Within rVV10, ordered WS0.5Se1.5 (space group P3m1) (+1.5% uniaxial strain along [1-100]) is found to have an elastic strain energy of 2.295 meV atom⁻¹ and a σ (uniaxial, tension positive) of 2.560 GPa.

Within DFT (PBEsol), CsCuBr3 (cesium tribromocuprate(II)) (space group C2221) (-1.5% biaxial strain in the (010) plane) is found to have an elastic strain energy of 1.369 meV atom⁻¹ and an average in-plane stress (σxx + σyy)/2 (tensile > 0) of -0.526 GPa.

Within RPBE, a freestanding sheet of SnPtTe4 (+1.2% biaxial strain in its plane) is found to have an elastic strain energy of 2.779 meV atom⁻¹ and an avg. in-plane σ2D (tension > 0) of 0.734 N/m.

Within DFT (PBEsol), ordered PbS0.75Se0.25 (space group R-3m) (-1.6% uniaxial strain along [0001]) is found to have an elastic strain energy of 1.109 meV atom⁻¹ and a σ (uniaxial, tension positive) of -0.783 GPa.

Within MACE-MPA-0+D3(BJ) (machine-learned potential), SrTiGeO5 (space group P21/c) (+2.4% biaxial strain in the (001) plane) is found to have an elastic strain energy of 9.630 meV atom⁻¹ and an average in-plane stress (σxx + σyy)/2 (tensile > 0) of 4.770 GPa.

YSc2InN4 (space group R-3m) (+2% biaxial strain in the (10-10) plane, other dimensions held) was studied in PET-OMAD-S+D3(BJ) (machine-learned potential), where its elastic strain energy equals 12.94 meV atom⁻¹ and its average in-plane stress (σxx + σyy)/2 (tensile > 0) equals 8.292 GPa.

Within PET-OMat-S+D3(BJ) (machine-learned potential), a freestanding sheet of ZrSnSe4 (+1.5% biaxial strain in its plane) is found to have an elastic strain energy of 4.036 meV atom⁻¹ and an avg. in-plane σ2D (tension > 0) of 0.997 N/m.

double perovskite barium yttrium niobate (+5.4% shear strain between [110] and [001]) was studied in DFT (PBE), where its elastic strain energy equals 8.219 meV atom⁻¹ and its shear stress equals 3.635 GPa.

Within PET-OMat-S (machine-learned potential), gamma-trigermanium tetranitride (+1% biaxial strain in the (111) plane) is found to have an elastic strain energy of 3.296 meV atom⁻¹ and an average in-plane stress (σxx + σyy)/2 (tensile > 0) of 5.077 GPa.

YBi2O4Cl (space group P4/mmm) (+0.75% uniaxial strain along [001]) was studied in DFT (PBE), where its elastic strain energy equals 0.117 meV atom⁻¹ and its σ (uniaxial, tension positive) equals 0.528 GPa.

SiGe11 (space group P3m1) (+1.5% uniaxial strain along [11-20], other dimensions held) was studied in DFT (PBE), where its elastic strain energy equals 2.125 meV atom⁻¹ and its σ (uniaxial, tension positive) equals 1.899 GPa.

Within MACE-MPA-0 (machine-learned potential), strontiofluorite (strontium difluoride) (-1.2% biaxial strain in the (110) plane) is found to have an elastic strain energy of 1.826 meV atom⁻¹ and an average in-plane stress (σxx + σyy)/2 (tensile > 0) of -1.461 GPa.

Ta2O5 (ditantalum pentoxide) (space group Cmmm) (+1.6% uniaxial strain along [010]) was studied in SevenNet-l3i5 (machine-learned potential), where its elastic strain energy equals 2.676 meV atom⁻¹ and its σ (uniaxial, tension positive) equals 3.732 GPa.

Within DFT (PBEsol), Ag3CuNi2Sn2 (space group Pm) (-1% uniaxial strain along [001]) is found to have an elastic strain energy of 0.598 meV atom⁻¹ and a σ (uniaxial, tension positive) of -1.145 GPa.

Sc2InN3 (space group I4/mmm) (-1.5% biaxial strain in the (001) plane) was studied in WC, where its elastic strain energy equals 6.892 meV atom⁻¹ and its average in-plane stress (σxx + σyy)/2 (tensile > 0) equals -6.559 GPa.

4H-carborundum (-1% uniaxial strain along [11-20]) was studied in GFN1-xTB (tight binding), where its elastic strain energy equals 1.254 meV atom⁻¹ and its σ (uniaxial, tension positive) equals -3.565 GPa.

Ga2Al2As3Bi (space group Pm) (-1% uniaxial strain along [100]) was studied in RPBE, where its elastic strain energy equals 0.697 meV atom⁻¹ and its σ (uniaxial, tension positive) equals -0.836 GPa.

Within Tersoff (force field), zinc-blende SiGe (space group F-43m) (+1.6% biaxial strain in the (001) plane) is found to have an elastic strain energy of 5.065 meV atom⁻¹ and an average in-plane stress (σxx + σyy)/2 (tensile > 0) of 2.342 GPa.

Within DFT (r2SCAN), ordered AlAs0.5Sb0.5 (space group R3m) (+0.75% biaxial strain in the (0001) plane) is found to have an elastic strain energy of 1.245 meV atom⁻¹ and an average in-plane stress (σxx + σyy)/2 (tensile > 0) of 1.031 GPa.

Cu3AsS4 (space group Pmn21) (+1.5% biaxial strain in the (001) plane, other dimensions held) was studied in vdW-DF2, where its elastic strain energy equals 4.035 meV atom⁻¹ and its average in-plane stress (σxx + σyy)/2 (tensile > 0) equals 1.995 GPa.

Within MACE-MPA-0 (machine-learned potential), IrNi3Si4 (space group Pm) (-1% biaxial strain in the (100) plane) is found to have an elastic strain energy of 1.916 meV atom⁻¹ and an average in-plane stress (σxx + σyy)/2 (tensile > 0) of -2.437 GPa.

Within MACE-MPA-0 (machine-learned potential), Ge2SiN4 (space group Imma) (+3.6% shear strain between [001] and [100]) is found to have an elastic strain energy of 8.748 meV atom⁻¹ and a shear stress of 8.172 GPa.

ordered CdS0.875Se0.125 (space group P3m1) (+1.5% uniaxial strain along [1-100]) was studied in DFT (LDA), where its elastic strain energy equals 0.882 meV atom⁻¹ and its σ (uniaxial, tension positive) equals 0.774 GPa.

Within Tersoff (force field), GeSi3 (space group P2/m) (-0.5% uniaxial strain along [100]) is found to have an elastic strain energy of 0.267 meV atom⁻¹ and a σ (uniaxial, tension positive) of -0.828 GPa.